Simulation summary

| crystal | system | theory | remark | lowest removal energy found among the sites, with any ligands supplied by the surface [eV] |
|---|---|---|---|---|
| H-capped Si(100)-(2×1) dimer surface, one H per dimer atom, after Cl substitution of 0.8 H per square nanometre | removal of one surface atom as SiCl(g), 1.18 nm² cell | rev-vdW-DF2//r2SCAN+rVV10 | not checked against measurements; an upper bound | 5.87 |